## Sc₄ZrZn in P4/mmm, no. 123
r²SCAN results
formation energy per atom: -0.12 eV/atom

## Hf₆CuGa₂ in P6̄2m, no. 189, gallium-site silicon, on 1 of 6 sublattice sites
MS1 results
remark: doubtful: it includes the strain energy of another functional's geometry
ΔE_sub: -0.37 eV

## ordered In₀.₇₅Ga₀.₂₅P in P4̄m2, no. 115, neutral vacancy on the indium sublattice (site 1 of 2), 32-atom host supercell, chemical potentials taken from the elemental phases
WC results
remark: doubtful: it includes the strain energy of another functional's geometry
E_f: 4.24 eV

## ScCoPdZn in F4̄3m, no. 216, neutral vacancy on the scandium sublattice, 32-atom host supercell, chemical potentials taken from the elemental phases
HSE06 results
remark: doubtful: it includes the strain energy of another functional's geometry
E_f: 3.60 eV